Simulation summary

At the r²SCAN level, CaPt₂InSn [P2₁/m] shows a reflectance at a wavelength of 450 nm of 52 %, a reflectance at a wavelength of 550 nm of 64 %, a reflectance at a wavelength of 633 nm of 67 % and a reflectance at a wavelength of 650 nm of 68 %. At the r²SCAN level, SrAcZn₂ [Fm-3m] shows a reflectance at a wavelength of 450 nm of 74 %, a reflectance at a wavelength of 550 nm of 62 %, a reflectance at a wavelength of 633 nm of 59 % and a reflectance at a wavelength of 650 nm of 58 %. According to r²SCAN, VCr4Al [F-43m] has a reflectance at a wavelength of 450 nm of 65 %, a reflectance at a wavelength of 550 nm of 68 %, a reflectance at a wavelength of 633 nm of 65 % and a reflectance at a wavelength of 650 nm of 66 %. At the r²SCAN level, Ti₂Ni₅Pt [Pbam] shows a reflectance at a wavelength of 450 nm of 68 %, a reflectance at a wavelength of 550 nm of 65 %, a reflectance at a wavelength of 633 nm of 67 % and a reflectance at a wavelength of 650 nm of 68 %. According to r²SCAN, MgRh₂In₂ [Imma] has a reflectance at a wavelength of 450 nm of 41 %, a reflectance at a wavelength of 550 nm of 43 %, a reflectance at a wavelength of 633 nm of 54 % and a reflectance at a wavelength of 650 nm of 55 %. At the r²SCAN level, BaPdCuSi [R3m] shows a reflectance at a wavelength of 450 nm of 42 %, a reflectance at a wavelength of 550 nm of 58 %, a reflectance at a wavelength of 633 nm of 56 % and a reflectance at a wavelength of 650 nm of 55 %. According to r²SCAN, MgSc₂NbN₄ [P2/m] has a reflectance at a wavelength of 450 nm of 29 %, a reflectance at a wavelength of 550 nm of 20 %, a reflectance at a wavelength of 633 nm of 16 % and a reflectance at a wavelength of 650 nm of 15 %. At the r²SCAN level, Ba₂Ag₁₅Ga₂ [R-3m] shows a reflectance at a wavelength of 450 nm of 65 %, a reflectance at a wavelength of 550 nm of 72 %, a reflectance at a wavelength of 633 nm of 76 % and a reflectance at a wavelength of 650 nm of 76 %. At the r²SCAN level, Ruddlesden–Popper Sr₃Ir₂O₇ [I4/mmm] shows a reflectance at a wavelength of 450 nm of 17 %, a reflectance at a wavelength of 550 nm of 15 %, a reflectance at a wavelength of 633 nm of 11 % and a reflectance at a wavelength of 650 nm of 10 %. At the r²SCAN level, La₈RhIr₃Au₄ [R-3m] shows a reflectance at a wavelength of 450 nm of 40 %, a reflectance at a wavelength of 550 nm of 48 %, a reflectance at a wavelength of 633 nm of 62 % and a reflectance at a wavelength of 650 nm of 63 %. At the r²SCAN level, La5Mg3 [P4/mmm] shows a reflectance at a wavelength of 450 nm of 59 %, a reflectance at a wavelength of 550 nm of 64 %, a reflectance at a wavelength of 633 nm of 64 % and a reflectance at a wavelength of 650 nm of 64 %. According to r²SCAN, CaNi₂Al₃ [Cmcm] has a reflectance at a wavelength of 450 nm of 47 %, a reflectance at a wavelength of 550 nm of 44 %, a reflectance at a wavelength of 633 nm of 48 % and a reflectance at a wavelength of 650 nm of 48 %. At the r²SCAN level, WMoCo [Fddd] shows a reflectance at a wavelength of 450 nm of 57 %, a reflectance at a wavelength of 550 nm of 60 %, a reflectance at a wavelength of 633 nm of 61 % and a reflectance at a wavelength of 650 nm of 61 %. According to r²SCAN, Ta₄CoZn [P4/mcc] has a reflectance at a wavelength of 450 nm of 51 %, a reflectance at a wavelength of 550 nm of 56 %, a reflectance at a wavelength of 633 nm of 58 % and a reflectance at a wavelength of 650 nm of 59 %. At the r²SCAN level, Ta5Nb6Mo [Cmmm] shows a reflectance at a wavelength of 450 nm of 53 %, a reflectance at a wavelength of 550 nm of 51 %, a reflectance at a wavelength of 633 nm of 52 % and a reflectance at a wavelength of 650 nm of 53 %. According to r²SCAN, ScAgGe [P-62m] has a reflectance at a wavelength of 450 nm of 50 %, a reflectance at a wavelength of 550 nm of 51 %, a reflectance at a wavelength of 633 nm of 49 % and a reflectance at a wavelength of 650 nm of 49 %. According to r²SCAN, CaMgIn6 [P4/mmm] has a reflectance at a wavelength of 450 nm of 82 %, a reflectance at a wavelength of 550 nm of 84 %, a reflectance at a wavelength of 633 nm of 86 % and a reflectance at a wavelength of 650 nm of 86 %. At the r²SCAN level, La4PdAl12 [Im-3m] shows a reflectance at a wavelength of 450 nm of 61 %, a reflectance at a wavelength of 550 nm of 63 %, a reflectance at a wavelength of 633 nm of 60 % and a reflectance at a wavelength of 650 nm of 60 %. At the r²SCAN level, LaIr₂Zn₂B [P4/mmm] shows a reflectance at a wavelength of 450 nm of 45 %, a reflectance at a wavelength of 550 nm of 42 %, a reflectance at a wavelength of 633 nm of 46 % and a reflectance at a wavelength of 650 nm of 46 %. According to r²SCAN, Mg8PtZn2 [C2/m] has a reflectance at a wavelength of 450 nm of 78 %, a reflectance at a wavelength of 550 nm of 78 %, a reflectance at a wavelength of 633 nm of 79 % and a reflectance at a wavelength of 650 nm of 79 %. According to r²SCAN, Ca₆In₂NF [Fm-3m] has a reflectance at a wavelength of 450 nm of 40 %, a reflectance at a wavelength of 550 nm of 27 %, a reflectance at a wavelength of 633 nm of 29 % and a reflectance at a wavelength of 650 nm of 28 %. At the r²SCAN level, Ca₂Hg [Pnma] shows a reflectance at a wavelength of 450 nm of 68 %, a reflectance at a wavelength of 550 nm of 67 %, a reflectance at a wavelength of 633 nm of 67 % and a reflectance at a wavelength of 650 nm of 67 %. According to r²SCAN, Hf₄PdAu [P4/mmm] has a reflectance at a wavelength of 450 nm of 51 %, a reflectance at a wavelength of 550 nm of 54 %, a reflectance at a wavelength of 633 nm of 56 % and a reflectance at a wavelength of 650 nm of 55 %. At the r²SCAN level, Y₂Pt₄SnSi₃ [P-4m2] shows a reflectance at a wavelength of 450 nm of 38 %, a reflectance at a wavelength of 550 nm of 51 %, a reflectance at a wavelength of 633 nm of 48 % and a reflectance at a wavelength of 650 nm of 47 %.